Simulation summary

Formula & Symmetry & Case & Method & Remark & Result \\
\hline
Li₂LaAlO₄ & #121 & substitutional cadmium on the lithium site, 1/8 substitution & r2SCAN+D3(BJ)-ATM & - & net magnetic moment of the simulation cell (spin only) 1 μ_B; largest local magnetic moment (spin contribution) 0.149 μ_B \\
PtSbTe & P213 & Cu substituting for Pt, 1 in 8 & r2SCAN & - & density of states N(E) averaged over approximately E_F ± 0.4 eV 0.382 states/eV per atom \\
ScAuAg(110) & #123 & d_slab = 5.0 Å & r2SCAN & - & γ_surf 1.17 J/m2 \\
Hf₃Ru₂Ni(110) & #123 & d_slab = 6.8 Å & PBEsol & - & density of states N(E) averaged over approximately E_F ± 0.2 eV 0.734 states/eV per atom \\
Sr₃Al₂Ge₄ & #12 & substitutional zinc on the aluminum site, 1/6 substitution & PBEsol & - & substitution energy 0.22 eV \\
Cd₇S₂Se₃Te₂ & #8 & substitutional iodine on the tellurium site (site 1 of 2), 1/6 substitution & r2SCAN & - & a-axis length 7.591 angstrom; lattice parameter b 4.381 angstrom; unit cell dimension c 25.32 angstrom; average distance from the impurity site to the 4 nearest atoms 3.044 angstrom; relative variation of the volume per atom 1.345 % \\
Au5Ag4Al & P4/mmm & - & PBEsol & - & wavenumber of the lowest-lying optical phonon at the Brillouin zone centre (negative if imaginary) 30.67 1/cm \\
Fe2Co2Pd4AsP3 & Fmm2 & - & HSE06 & - & volume 12.6 Å³/atom \\
Pd2AgZn & Fm-3m & neutral Pd-on-Ag antisite, 32-atom cell, from the pure elements & r2SCAN & - & formation energy 0.00 eV \\
α-As2Te3 & C2/m & Re substituting for Te (site 1 of 3), 1 in 18 & LDA & doubtful: it includes the strain energy of another functional's geometry & substitution energy 2.25 eV \\
ordered Sn₀.₈Ge₀.₂Te & #166 & - & HISS & doubtful & computed minimum vertical band gap 0.196 eV \\
Hf5TiC6 & P4/mmm & Y substituting for Hf (site 3 of 3), 1 in 20 & r2SCAN+SOC & doubtful: it includes the strain energy of another functional's geometry & substitution energy 2.37 eV \\
Y₂Mg₃Si₂ & #2 & - & PBEsol & - & volume 21.5 Å³/atom \\
D03 V₃Al(110) & - & d_slab = 6.4 Å & PBEsol & - & γ_surf 2.49 J/m2 \\
Sb₂STe₂ & #166 & atomically thin sheet, thickness 1 layer & PET-OMat-S (machine-learned potential) & doubtful: it includes the strain energy of another functional's geometry & ΔE_f -0.16 eV per atom \\
ordered Hg₀.₅Zn₀.₅S₀.₅Te₀.₅ & #3 & substitutional antimony on the tellurium site (next to 1 Hg and 3 Zn), 1/6 substitution & SOGGA & doubtful: it includes the strain energy of another functional's geometry & substitution energy 1.18 eV \\